Q: What does r2SCAN with HSE06's shift give for 35.6HfO$_{2}$·33.3SiO$_{2}$·11.1Nb$_{2}$O$_{5}$·20ZrO$_{2}$ glass (remark: a learned potential made the glass)?
A: The calculated Tauc gap is 4.56 eV and the refractive index at 633 nm is 1.951.

Task: estimate the r2SCAN with HSE06's shift result for 71.9TiO$_{2}$·24HfO$_{2}$·4.2Ta$_{2}$O$_{5}$ glass (remark: a learned potential made the glass).
Answer: calculated Tauc gap 4.09 eV and refractive index at 633 nm 2.314

Q: What does r2SCAN with HSE06's shift give for Ge$_{33}$Te$_{49}$S$_{18}$ glass (remark: a learned potential made the glass; this method failed a lab check: Tauc gap, between like materials)?
A: The calculated Tauc gap is 0.675 eV.

Q: What does r2SCAN with HSE06's shift give for amorphous Ta35Hf30Si29Zr6 oxide (remark: a learned potential made the glass)?
A: The calculated Tauc gap is 5.13 eV and the refractive index at 633 nm is 1.908.